Simulation summary

According to r2SCAN+rVV10, CoRuPd4Al6 (space group I4/mmm) (remark: doubtful: the cell and its end members may not have kept one structure) has an excess enthalpy over a mechanical mixture of P4/mmm CoPd2Al3 and P4/mmm RuPd2Al3 of 8.572 meV per atom.